| Compound | Space group | Theory | Reflectance (450 nm) [%] | Reflectance (550 nm) [%] | Reflectance (633 nm) [%] | Reflectance (650 nm) [%] |
|---|---|---|---|---|---|---|
| PrCd2 | P6/mmm | r2SCAN meta-GGA | 51 | 50 | 55 | 56 |
| La2PdP2 | P63/mmc | r2SCAN meta-GGA | 36 | 37 | 41 | 42 |